Calculated properties

C (Fd-3m), substitutional beryllium atom paired with a substitutional magnesium atom, charge state -1, total spin 1/2, point group approx. Cs; r²SCAN on HSE06 geometries; spin population summed over all Be atoms 0.00 electrons; spin population summed over all C atoms 0.95 electrons; spin population summed over all Mg atoms 0.05 electrons
(2×1)-reconstructed Si(100) surface with each dimer capped by one NH<sub>2</sub> and one H and all NH<sub>2</sub> on the same side of the row, band of the wag of NH2 bonded to Si (4 modes per cell) at the reacting site before the step N-H* + MoO2Cl2 → N-MoO2Cl* + HCl, cell covering 1.2 square nanometres; PBEsol (remark: not checked against measurements; rough, from few k-points); in-plane IR intensity per cell (x + y) 890 km/mol
OH-covered β-Ga<sub>2</sub>O<sub>3</sub>(010) (terminal hydroxyl density 5.8 nm⁻², bridging hydroxyl density 5.8 nm⁻²), Br atom (bonded to Ga of the surface; accepting 3 H bonds from O) of reacted HBr (split into Br (on Ga) and H (on O)), areal coverage of 0.73 per square nanometer; HSE06 ΔSCF on r²SCAN+rVV10 geometries (remark: its lab check passed, but had no case like this; other products may be lower); E<sub>B</sub>(Br 3d5/2) (adsorbate-free surface E<sub>vac</sub> = 0, calibrated to one experimental line) 73.69 eV
bare Mo(110), band of the Al-C stretch of CH3 bonded to Al and Mo (mixed with the Mo-C stretch of CH3 bonded to Al and Mo; one mode per cell) at the reacting site after the step AlMe3 → AlMe2* + Me*, 1.1 nm² cell; rev-vdW-DF2 (remark: such values missed their lab check in r2SCAN+rVV10; the product may have lower forms); harmonic vibrational frequency 442 cm^-1
wurtzite AlN doped with O (6.25% of anion sites), charge-compensated by cation vacancies (2.08% of cation sites), (0001) film at +2% biaxial strain, Al47N45O3 cell, uniform polarization reversal through the layered hexagonal structure; HSE06 on r²SCAN+rVV10 geometries (remark: not checked against measurements); ferroelectric switching energy barrier 260.3 meV per formula unit
the aqueous oxidation of the Ge-Si bond of GeH(SiH3)2-SiH3 (a cluster model of SiGe) by peracetic acid, 3 further explicit waters, etchant at 1 mol/L, an alternative to the lowest path found, multistep oxidation; LC-ωPBE-D3(BJ)/SMD//B3LYP-D4 (remark: this method missed its lab check; rough, as a constrained structure stands in for a saddle; ωB97M-V's barriers for Ge and SiGe are far above those from measured etch rates); activation free energy at 25 °C (largest rise from the reactants or any earlier minimum) 123.6 kJ mol⁻¹
the reaction PtF6* + H* → PtF5* + HF* on Pt(111); harmonic transition-state theory on rev-vdW-DF2 (remark: this method missed its lab check on barriers; the path may rise further; only an estimate, as no saddle converged); 200 °C forward rate constant per site at unit coverages, log10(k/s⁻¹) 8.3; 300 °C forward rate constant per site at unit coverages, log10(k/s⁻¹) 9.1; 400 °C forward rate constant per site at unit coverages, log10(k/s⁻¹) 9.7; log10 of the reverse rate constant in s⁻¹ at 300 °C, per site at unit coverages 0.3
ordered In<sub>0.75</sub>Al<sub>0.25</sub>As (P-43m), substitutional rhodium impurity at the aluminum site, ordered phase of the alloy; DD-RSH-CAM (remark: a charge may not be stable); upper limit of the stable charge-state range 2 e
Ti-N scission by HF at an oxidized Ti nitride surface (aqueous, cluster model TiF<sub>3</sub>-NH<sub>2</sub>), plus 3 explicit H2O, etchant conc. 1 M, route beginning with attachment of the incoming group to the metal; ωB97M-V/SMD//B3LYP-D4 (remark: this method missed its lab check; the metal has fewer neighbors than in many solids, so may react far more easily than its film; the metal may hold too few waters; ωB97M-V's barriers on metals are below measured ones); activation free energy at 25 °C (largest rise from the reactants or any earlier minimum) 63.7 kJ mol⁻¹; log10(k<sub>Eyring</sub>/s⁻¹) per bond at 25 °C with 1 mol/L etchant 1.6
3C-CSi, substitutional magnesium impurity at the silicon site, 3C polytype, charge -1, spin 1/2, about C3v symmetry, nucleus: Si with 4 C at 1.86 to 1.89 Å, 1.86 Å from the atom with the most spin, mean of 3 alike; DD-PBE0 on HSE06 geometries (remark: the isotropic part lacks core polarization); Fermi-contact hyperfine coupling a for silicon-29 24.2 MHz; ²⁹Si anisotropic hyperfine parameter b (with A∥ = a + 2b) 0.52 MHz
interstitial O near the interface of HfO2 on Si(001), 0.5 Å into the amorphous HfO2 from interface 1, the upper (001) face of Si against HfO2, bonded to 1 Hf + 2 Si at charge 0, bonded to 1 Hf + 1 Si at charge -2; TASK (remark: one site in one model; one charge is only metastable; its rebonding leaves an atom further out short of a bond; the defect moves or rebonds away from this site; not converged with the cell's size; the same calculation in HSE06 missed its lab check); ε(0/-1) − E<sub>VBM</sub>, Si 3.89 eV
ordered Sc<sub>0.125</sub>Al<sub>0.875</sub>N (Cm), substitutional rhenium impurity at the aluminum site, chemically ordered alloy, 2a site, 4 N neighbors, mean bond length 1.91 Å, elemental reservoirs; r²SCAN with HSE06 band edges (remark: not checked against measurements); formation energy (E<sub>F</sub> = E<sub>g</sub>/2) 5.87 eV; equilibrium charge state for a mid-gap Fermi level 1 e
AlY (Cmcm), antisite disorder, direction-averaged, atomic motion neglected, long-range order 0.75, ordered limit 1, random limit 0; LDA + Kubo-Greenwood on PBEsol geometries (remark: not checked against measurements; even the perfect host changes shape in PBEsol, so it may not keep this structure; the lattice partly rebuilt itself on relaxing; a cell changed shape, which a film might not allow); electrical resistivity in the T → 0 limit 177 micro-ohm cm
O vacancy with added H near the interface of monoclinic HfO<sub>2</sub>(001) on amorphous SiO<sub>2</sub>, d = 0.2 Å from interface 1 into m-HfO<sub>2</sub>; HISS (remark: one site in one model; shallow levels aren't counted; the passivant doesn't stay bonded at the defect; the defect moves or rebonds away from this site; includes a wider rearrangement of the stack; its depth differs with its charge); stable charge state with the Fermi level at the VBM of monoclinic HfO<sub>2</sub> 3 e; charge state of lowest formation energy, Fermi level at the CBM of monoclinic HfO<sub>2</sub> -1 e
monoclinic HfO<sub>2</sub>, substitutional silicon impurity at the hafnium site paired with a substitutional silicon impurity at the hafnium site, most favourable atomic arrangement for each defect charge; DD-r²SCAN (remark: not checked against measurements); relaxation volume in charge state 0 -1.4 Å3; slope of the defect formation energy versus biaxial strain in the (001) plane (tensile positive) for charge state 0 192 meV/%; formation energy change per unit tensile strain under [100] uniaxial stress, defect charge 0 -39 meV/%
extra Mg atom in borophosphosilicate glass with 3 B and 2 P per 14 Si, charge +1, Fermi level at the gap centre, ⟨lowest-energy site⟩ averaged over the simulation cells; HSE06 on r²SCAN geometries (remark: not checked against measurements; the glass is a bond-switching model; charge or spin leaves the guest in some cells); solution energy (atomic Mg reference) -1.94 eV
single gas-phase pair of neutral Lu and Hg atoms, lowest-energy electronic solution found; scalar-relativistic r²SCAN; relative energy E<sub>rel</sub> of the second-lowest vs. the lowest electronic configuration found at 0.45 Å 0.76 eV; relative energy E<sub>rel</sub> of the second-lowest vs. the lowest electronic configuration found at 0.5 Å 0.86 eV; relative energy E<sub>rel</sub> of the second-lowest vs. the lowest electronic configuration found at 0.6 Å 0.54 eV; relative energy E<sub>rel</sub> of the second-lowest vs. the lowest electronic configuration found at 0.7 Å 0.22 eV; relative energy E<sub>rel</sub> of the second-lowest vs. the lowest electronic configuration found at 0.8 Å 0.25 eV; relative energy E<sub>rel</sub> of the second-lowest vs. the lowest electronic configuration found at 0.9 Å 0.12 eV
reaction AlH2(dmap)* → AlH(dmap)* + H* on Al/Cu-terminated η2-CuAl(001) (axes b < c < a), dmap: 1-dimethylamino-2-propoxide; rev-vdW-DF2 (remark: this method missed its lab check); activation energy from the adsorbed reactant 0.76 eV; apparent activation barrier, referenced to the gas-phase reactant -1.91 eV
Nb substituting for one Mo atom at a depth of 5.0 Å in Si-terminated tetragonal MoSi<sub>2</sub>(112); r²SCAN+rVV10 on rescaled rev-vdW-DF2 geometries (remark: the same calculation in rev-vdW-DF2 missed its lab check on pure metals); energy to replace one molybdenum atom with niobium using the elemental solids as reservoirs 0.31 eV
clean Ge(100)-p(2×2) with buckled dimers, one impact of a neutral 50 eV Ar atom, θ<sub>i</sub> = 0° from the normal, aim point 0.1 Å off the topmost Ge, impact parameter b = 0.10 Å (top Ge) and 1.87 Å (Ge, 1.6 Å deep), T<sub>slab</sub> = 0 K, at peak projectile force F<sub>max</sub>; r²SCAN molecular dynamics (remark: one trajectory, not a mean); force F exerted on the projectile 124.9 eV/Å; distance between the projectile and the nearest Ge atom 1.31 angstrom; projectile's kinetic energy 3.73 eV
Si–O bond cleavage by H<sub>3</sub>PO<sub>4</sub> in the low-k organosilicate cluster model Si(CH<sub>3</sub>)(OH)<sub>2</sub>-OSiH<sub>3</sub> in aqueous solution, 6 additional explicit water molecules, 1 M etchant, associative mechanism; r²SCAN-D4/SMD//B3LYP-D4 (remark: this method missed its lab check; a structure keeps a stray imaginary mode); Gibbs free energy change for forming the intermediate adduct from the separated reactants at 25 °C 66.9 kJ mol⁻¹
an O vacancy near the interface of orthorhombic Hf0.5Zr0.5O2(100) on amorphous Al2O3, 5.9 Å into the orthorhombic Hf0.5Zr0.5O2 from interface 1, at a site bonded to 1 Hf + 2 Zr; HISS (remark: one site in one model; a metastable level in HSE06; the defect moves or rebonds away from this site; the same calculation in HSE06 missed its lab check); Fermi energy, from the orthorhombic Hf<sub>0.5</sub>Zr<sub>0.5</sub>O<sub>2</sub> VBM, at which charge states +2 and +1 are equally stable 5.49 eV
Ru (P6<sub>3</sub>/mmc), N-S pair (interstitial N and S on Ru's site), supercell of 96 sites, d<sub>pair</sub> = 3.66 Å, no host neighbors in common, CN(N–Ru) = 6; r2SCAN; off-centre shift of sulfur relative to its lattice site 0.51 angstrom
Hf/Ir(111) (single adatom); RPBE (remark: the same calculation in r2SCAN+rVV10 missed its lab check on metal adatoms); E<sub>ad</sub>, free-atom reference (negative for exothermic adsorption) -7.113 eV
amorphous InGaZnO<sub>4</sub> with 6.9 OH groups/nm², surface In atom (bonded to 4 O, and to O of the adsorbate; 0.7 Å below the adsorbate-free surface's top heavy atom) beside the adsorbed product of the step O-In(acac)2* + H2O → O-In(OH)(acac)* + Hacac (earlier: In(acac)3 binds at O-H and loses acac as Hacac), areal coverage of 0.86 per square nanometer; r²SCAN ΔSCF on r²SCAN+rVV10 geometries (remark: its lab check passed, but had no case like this; one small patch, and a learned potential made the glass; the surface is metastable, as it has a lower form; its calibration, in a metal, may not carry over; the product may have lower forms); E<sub>B</sub>(In 3d5/2) (adsorbate-free surface E<sub>vac</sub> = 0, calibrated to one experimental line) 449.02 eV
non-crystalline In-Ga oxide of metal composition In:Ga = 1:1, Ga atom (bonded to 4 O; 3.99 Å from the defect) at an O vacancy holding one H (charge +1; as H on metal; the missing O was bonded to 3 In and 1 Ga; nearest metals Ga at 1.9 Å, In at 2.3 Å, In at 2.6 Å, In at 2.7 Å and Ga at 3.6 Å); HSE06 on r²SCAN geometries (remark: such values missed their lab check; a learned potential made the glass; the sign means little, as η is near 1); ⁷¹Ga NMR quadrupolar coupling parameter C_Q 15.4 MHz
amorphous Si3N4 with 4.3 NH2 and 4.3 NH per nm², etch step (*N)3Si(OH) + H2O(g) → (*N)2Si(OH)2 + *NH (H2O breaking the Si-N back bond, with a neighbouring group of the surface as the proton's relay), at the Si that starts bonded to O at 1.65, N at 1.73, N at 1.78 and N at 1.79 Å, whose 1.73 Å bond breaks, 1.16 nm² cell; transition-state theory on rev-vdW-DF2//r²SCAN+rVV10 (remark: r2SCAN+rVV10 missed its lab check on barriers; a lower path may exist; its edge-sharing tetrahedra may be unusually reactive; one patch of a glass that a learned potential made; one site of one small amorphous model; the surface is metastable, as it has a lower form); log10(r/s⁻¹) for barrier crossing per vacant site from the gas at 1 Torr and 250 °C -10.9; log10(r/s⁻¹) for barrier crossing per vacant site from the gas at 1 Torr and 600 °C -6.3; log base 10 of the per-second reaction rate constant of the adsorbed species at 25 °C -20.3; log base 10 of the per-second reaction rate constant of the adsorbed species at 250 °C -6.5; log base 10 of the per-second reaction rate constant of the adsorbed species at 600 °C 0.8
gas-phase reaction SiHCl(NH<sub>2</sub>)<sub>2</sub> + NH<sub>3</sub> → SiH(NH<sub>2</sub>)<sub>3</sub> + HCl; CCSD(T)//ωB97X-D3(BJ); molar reaction enthalpy Δ<sub>r</sub>H at T = 298 K 41.3 kJ mol⁻¹
bare TiN(100) modified by 2:1 O-for-N replacement (5.6/nm²), recoil ejection of TiO from the surface, kick along the outward normal to the group TiO as a whole with ligands that it shared with its neighbours, which has 1 Ti-N, 3 Ti-O and 1 O-Ti bonds to the surface and whose Ti is outermost, 0.71 nm² cell at 0 K; RPBE on r²SCAN geometries (remark: not checked against measurements); rigid separation energy of neutral TiO from the surface (no atoms relaxed) 10.95 eV
Al-doped layered hexagonal ZnO with charge-compensating cation vacancies (Al on 4.17%, vacancies on 2.08% of cation sites), layers held flat, zero stress, one Zn<sub>45</sub>Al<sub>2</sub>O<sub>48</sub> special quasirandom structure (SQS); r2SCAN; lattice parameter a 3.409 angstrom; unit-cell parameter c 4.453 angstrom
Cu<sub>2</sub>O (Pn-3m), hydrogen interstitial defect, spin-polarized, total moment 0 μB at charge state +1 and 1 μB at charge state 0, not the lowest-energy structure but a metastable one at charge state +1; HISS (remark: this method missed its lab check); donor level (+/0) above E<sub>v</sub> 0.52 eV; donor level (+/0) below E<sub>c</sub> 2.34 eV
Ni(CH2CHCH2)Cp adsorbed on Ni/Si-terminated NiSi(111) precovered with 2.6 H per nm², 1.16 nm² of surface per periodic cell; RPBE//rev-vdW-DF2 (remark: the same calculation in rev-vdW-DF2 missed its lab check on clean surfaces); ΔE<sub>form</sub> vs. gas-phase CpNi(CH2CHCH2) 0.11 eV; change in adsorption energy relative to the clean surface (positive = weaker binding) 0.68 eV